Simulation summary

Compound  Space group  Functional  Result
CaTl3Rb3Cl8  R-3m, no. 166  r2SCAN+rVV10  mean Bader charge (Rb) 0.86 e; mean Bader charge (Tl) 0.74 e; mean Bader charge (Ca) 1.60 e; mean Bader charge (Cl) -0.80 e
Cs3Ba2UTe6  C2/m  r2SCAN+rVV10  mean Bader charge (Cs) 0.76 e; mean Bader charge (Ba) 1.40 e; mean Bader charge (U) 1.81 e; mean Bader charge (Te) -1.15 e
Cr2Ni9Al  P4/mmm  r²SCAN  mean Bader charge (Cr) 0.85 e; mean Bader charge (Ni) -0.42 e; mean Bader charge (Al) 2.04 e
UTl3Se3  P2_1/m, no. 11  r2SCAN+rVV10  mean Bader charge (Tl) 0.45 e; mean Bader charge (U) 1.83 e; mean Bader charge (Se) -1.06 e